Within B3LYP-D4/C-PCM with no outer waters, Cu(C<sub>2</sub>H<sub>4</sub>NO<sub>2</sub>)(OH)⁻ (aq) (linear, singlet, ligand bound by 1 amine N; ligand, in any protonation state: glycinate) is found to have a Cu-N(amino) bond length of 1.943 Å and a copper–hydroxide bond length of 1.859 Å. Within B3LYP-D4/C-PCM with no outer waters, aqueous [Cu(NH2OH)(OH)(H2O)3]⁺ (square pyramidal, doublet, ligand bound by 1 amine N, protonated at O on N; ligand, in any protonation state: hydroxylamine) is found to have a Cu-N(amino) bond length of 2.049 Å, a copper–hydroxide bond length of 1.921 Å, a shortest Cu–O<sub>w</sub> bond distance of 2.048 Å and a longest Cu–water bond distance of 2.311 Å. Cu(C<sub>4</sub>H<sub>5</sub>NO<sub>4</sub>)(H<sub>2</sub>O)⁻ (aq) (T-shaped, singlet, ligand bound by 1 amine N and 1 carboxyl O; ligand, in any protonation state: L-aspartate) was studied in B3LYP-D4/C-PCM with no outer waters, where its Cu-N(amino) bond length equals 1.960 Å, its Cu-O(carboxy) bond length equals 2.202 Å and its Cu–OH2 bond length equals 1.981 Å. Within B3LYP-D4/C-PCM with no outer waters, [Cu(N<sub>2</sub>H<sub>4</sub>)(H<sub>2</sub>O)<sub>5</sub>]²⁺ in aqueous solution (octahedral, doublet, ligand bound by 1 amine N; ligand, in any protonation state: hydrazine) is found to have a Cu-N(amino) bond length of 2.013 Å, a shortest Cu–O<sub>w</sub> bond distance of 2.023 Å and a longest Cu–water bond distance of 2.340 Å.